Calculated properties

Calculations on TaW2Mo5 (I4/mmm) with HISS yield a density of states within about 0.2 eV of the Fermi level of 0.371 states/eV per atom. Calculations on FeCoS2 (P-4m2) (on the lattice of MnCoS2) with rVV10 (remark: without LO-TO splitting) yield a top optical phonon of 376 cm⁻¹.